Within PBEsol ΔSCF on r²SCAN+rVV10 geometries, an In atom (in C2H6In; bonded to 2 C, and to Ge of the surface) of the adsorbed product of the step Ge-H* + InMe3 → Ge-InMe2* + CH4 on Ge(100)-(2×1), with one H on each dimer atom (coverage 0.78 per nm²) (remark: its lab check passed, but had no case like this; its calibration, in a metal, may not carry over; the product may have lower forms) is found to have an In 3d5/2 binding energy (referenced to the vacuum level of the adsorbate-free surface, calibrated to one measured line) of 449.11 eV.
Within r²SCAN ΔSCF on r²SCAN+rVV10 geometries, a surface In atom (bonded to 3 P, and to F of the adsorbate; 0.3 Å below the adsorbate-free surface's top heavy atom) beside the adsorbed product of the step WF6 → WF5* + F* on clean InP(110) (surface coverage 0.68 nm⁻²) (remark: its lab check passed, but had no case like this; its calibration, in a metal, may not carry over; the product may have lower forms) is found to have an In 3d5/2 binding energy (referenced to the vacuum level of the adsorbate-free surface, calibrated to one measured line) of 449.15 eV.
A surface In atom (bonded to 5 O; 1.5 Å below the adsorbate-free surface's top heavy atom) beside the adsorbed product of the step O-H* + Ta(NMe2)5 → O-Ta(NMe2)4* + HNMe2 on hydroxylated cubic bixbyite In2O3(111) (3.4 bridging OH/nm²) (surface coverage 0.56 nm⁻²) was studied in PBEsol ΔSCF on r²SCAN+rVV10 geometries (remark: its lab check passed, but had no case like this; its calibration, in a metal, may not carry over; the product may have lower forms), where its In 3d5/2 binding energy (referenced to the vacuum level of the adsorbate-free surface, calibrated to one measured line) equals 448.58 eV.
Within RPBE ΔSCF on r²SCAN+rVV10 geometries, an In atom (bonded to 3 C, and to Co of the surface) of intact adsorbed InMe3 on clean CoSi2(111) surface with Si–Co–Si trilayer termination (surface coverage 0.91 nm⁻²) (remark: its lab check passed, but had no case like this; its calibration, in a metal, may not carry over; at best metastable, as a reacted form is lower) is found to have an In 3d5/2 core-level binding energy relative to EF (calibrated against one experimental peak) of 442.47 eV.